First-principles data

interstitial hydrogen close to the interface between SiO$_2$ and GaN(1$\bar{1}$00), 1.9 Å into the amorphous SiO2 from interface 2, bonded to 1 O at charge +1, bonded to 1 Si at charge -1
functional: HSE
remark: one site in one model; its depth differs with its charge
net spin magnetic moment in charge state -1: 0.00 μB
shortest bond length of the H atom, to Si, charge state -1: 1.468 Å
IAO charge on the hydrogen atom (q = -1): -0.19 e

P_C + H near the SiO$_2$/4H-SiC interface on the (11$\bar{2}$0) face, 2.1 Å into the 4H-SiC from interface 1
functional: HSE
remark: one site in one model
net spin magnetic moment in charge state -1: 1 μB
highest Hirshfeld atomic spin density, on C, q = -1: 0.51 μB

a Ga vacancy near the interface of pseudomorphic Al0.25Ga0.75N on GaN(0001), 1.6 Å into the GaN from interface 2, the N face, (000-1), of GaN against Al0.25Ga0.75N, at a site bonded to 4 N
functional: HSE
remark: one site in one model; the defect moves or rebonds away from this site
net spin magnetic moment in charge state +4: 1 μB
minimum N–N distance across the vacancy (q = +4): 1.26 Å
highest Hirshfeld atomic spin density, on N, q = +4: 0.75 μB

Ti on Ga's site near the interface of amorphous Al2O3 on amorphous InGa3Zn2O8, 0.4 Å into the amorphous InGa3Zn2O8 from interface 1, at a site bonded to 4 O
functional: HSE
remark: one site in one model
net spin magnetic moment in charge state 0: 1 μB
shortest bond length of the Ti atom, to O, charge state 0: 1.869 Å
IAO charge on the titanium atom (q = 0): 1.41 e
highest Hirshfeld atomic spin density, on Ti, q = 0: 0.88 μB

In on Si's site near the interface of amorphous SiO2 on amorphous InGaZnO4, 2.1 Å into the amorphous SiO2 from interface 1, at a site bonded to 4 O
functional: HSE
remark: one site in one model
net spin magnetic moment in charge state -1: 0.00 μB
shortest bond length of the In atom, to O, charge state -1: 1.968 Å
IAO charge on the indium atom (q = -1): 1.28 e

N on O's site near the interface of amorphous HfO2 on amorphous SiO2, 1.3 Å into the amorphous HfO2 from interface 1, at a site bonded to 3 Hf
functional: HSE
remark: one site in one model
net spin magnetic moment in charge state +2: 1 μB
shortest bond length of the N atom, to O, charge state +2: 1.303 Å
IAO charge on the nitrogen atom (q = +2): -0.33 e
highest Hirshfeld atomic spin density, on N, q = +2: 0.57 μB

V_O near the a-La$_2$O$_3$/a-HfO$_2$ interface, 5.4 Å into the amorphous HfO2 from interface 1, at a site bonded to 3 Hf
functional: HSE
remark: one site in one model
net spin magnetic moment in charge state -2: 0.00 μB
minimum Hf–Hf distance across the vacancy (q = -2): 3.15 Å

O_i near the interfaces of ZrO$_2$ with a SiO$_2$ interlayer on Si(001), 0.2 Å into the amorphous SiO2 from interface 3, the second interface of SiO2 with ZrO2, bonded to 1 O + 2 Zr at charge 0, bonded to 2 Zr at charge -2
functional: HSE
remark: one site in one model
net spin magnetic moment in charge state 0: 0.00 μB
d(O–O), shortest bond of the O atom, q = 0: 1.446 Å
IAO charge on the oxygen atom (q = 0): -0.41 e

B on Si's site with added H near the interface of pseudomorphic Si0.75Ge0.25 on Si(001), 3.4 Å into the Si0.75Ge0.25 from interface 1
functional: HSE
remark: one site in one model; the passivant doesn't stay bonded at the defect
net spin magnetic moment in charge state -2: 0.00 μB

In dangling bond (backed by two As and two O) with added F near the interface of Al2O3 on In-terminated InAs(001), 1.0 Å into the InAs from interface 1, the upper cation-terminated (001) face of InAs against Al2O3
functional: HSE
remark: one site in one model; the passivant also bonds to other atoms
net spin magnetic moment in charge state 0: 0.00 μB
shortest bond length of the F atom, to Al, charge state 0: 1.878 Å
IAO charge on the fluorine atom (q = 0): -0.54 e

O vacancy with added NH near the interface of amorphous Al2O3 on ZnO(11-20), 0.5 Å into the amorphous Al2O3 from interface 1
functional: HSE
remark: one site in one model
net spin magnetic moment in charge state 0: 0.00 μB

Al$_2$O$_3$/GaN(0001) with N_O near the interface, 1.8 Å into the amorphous Al2O3 from interface 2, the N face, (000-1), of GaN against Al2O3, at a site bonded to 3 Al
functional: HSE
remark: one site in one model
net spin magnetic moment in charge state +1: 0.00 μB
shortest bond length of the N atom, to O, charge state +1: 1.526 Å
IAO charge on the nitrogen atom (q = +1): -0.69 e

O interstitial near the amorphous Al$_2$O$_3$/amorphous In$_3$GaZn$_2$O$_8$ interface, 7.3 Å into the amorphous In3GaZn2O8 from interface 2, bonded to 1 In + 1 O + 1 Zn at charge +2, bonded to 2 In + 2 Zn at charge -2
functional: HSE
remark: one site in one model
net spin magnetic moment in charge state -1: 1 μB
shortest bond length of the O atom, to Zn, charge state -1: 1.910 Å
IAO charge on the oxygen atom (q = -1): -1.08 e
highest Hirshfeld atomic spin density, on O, q = -1: 0.81 μB

N dangling bond (backed by two Si) with S in place of the N near the interface of Si$_2$N$_2$O on Si(001), 0.4 Å into the amorphous Si2N2O from interface 1
functional: HSE
remark: one site in one model
net spin magnetic moment in charge state 0: 0.00 μB
shortest bond length of the S atom, to Si, charge state 0: 2.096 Å
IAO charge on the sulfur atom (q = 0): -0.37 e

interstitial hydrogen close to the interface between Si$_3$N$_4$ and GaN(1$\bar{1}$00), 4.6 Å into the amorphous Si3N4 from interface 2, bonded to 1 N at charge +1, bonded to 1 Si at charge -1
functional: HSE
remark: one site in one model
net spin magnetic moment in charge state 0: 1 μB
shortest bond length of the H atom, to Si, charge state 0: 1.788 Å
IAO charge on the hydrogen atom (q = 0): 0.01 e
highest Hirshfeld atomic spin density, on H, q = 0: 0.35 μB

V_O near the a-HfO$_2$/a-Al$_2$O$_3$ interface, 0.9 Å into the amorphous Al2O3 from interface 1, at a site bonded to 2 Al + 1 Hf
functional: HSE
remark: one site in one model
net spin magnetic moment in charge state 0: 0.00 μB
minimum Al–Al distance across the vacancy (q = 0): 3.24 Å

W on Ga's site with added H near the interface of amorphous Al2O3 on β-Ga2O3(-201), 0.3 Å into the β-Ga2O3 from interface 1
functional: HSE
remark: one site in one model
net spin magnetic moment in charge state 0: 2 μB
highest Hirshfeld atomic spin density, on W, q = 0: 1.52 μB

an O vacancy near the interface of SiO2 on Si(111), 4.5 Å into the amorphous SiO2 from interface 1, at a site bonded to 2 Si
functional: HSE
remark: one site in one model
net spin magnetic moment in charge state +1: 1 μB
minimum Si–Si distance across the vacancy (q = +1): 3.79 Å
highest Hirshfeld atomic spin density, on Si, q = +1: 0.64 μB

lone S atom on free-standing monolayer h-BN with a four-atom defect hole consisting of one N site and its three neighbouring sites, at the transition state for passing through
functional: rev-vdW-DF2 on r2SCAN+rVV10 geometries
remark: bonds of the sheet break open; the top is no saddle, but the path's highest minimum
total spin magnetic moment: 2 μB

As vacancy close to the GaAs(110)/HfO$_2$ interface, 0.9 Å into the GaAs from interface 1, the upper (110) face of GaAs against HfO2, at a site bonded to 3 Ga + 1 Hf
functional: HSE
remark: one site in one model
net spin magnetic moment in charge state +1: 0.00 μB
minimum Ga–Ga distance across the vacancy (q = +1): 2.61 Å

an extra Mo atom in amorphous SiOₓ with x = 1.5, charge +1, mean over cells
functional: r²SCAN
remark: the glass is a bond-switching model
saddle-point net spin moment for migration: 3 μB
glass strain energy at the top of the migration barrier: 1.34 eV

Ge monovacancy near the interface between SiO$_2$ and Ge(001), 4.9 Å into the Ge from interface 1, at a site bonded to 4 Ge
functional: HSE
remark: one site in one model
net spin magnetic moment in charge state +1: 1 μB
minimum Ge–Ge distance across the vacancy (q = +1): 3.07 Å
highest Hirshfeld atomic spin density, on Ge, q = +1: 0.37 μB

one H atom on free-standing monolayer 1H-MoS2 with two S vacancies, one in each face and as close as they can be, at the transition state for passing through
functional: r2SCAN+rVV10
total spin magnetic moment: 1 μB

Ga replacing Hf near the interface of an amorphous HfO$_2$ layer on amorphous InGa$_3$Zn$_2$O$_8$, 5.8 Å into the amorphous HfO2 from interface 2, at a site bonded to 7 O
functional: HSE
remark: one site in one model
net spin magnetic moment in charge state 0: 1 μB
shortest bond length of the Ga atom, to O, charge state 0: 1.902 Å
IAO charge on the gallium atom (q = 0): 1.05 e
highest Hirshfeld atomic spin density, on O, q = 0: 0.58 μB

Ge monovacancy near the interface between HfO$_2$ and Ge(001), 3.2 Å into the Ge from interface 1, the upper (001) face of Ge against HfO2, at a site bonded to 4 Ge
functional: HSE
remark: one site in one model
net spin magnetic moment in charge state -1: 1 μB
minimum Ge–Ge distance across the vacancy (q = -1): 3.35 Å
highest Hirshfeld atomic spin density, on Ge, q = -1: 0.21 μB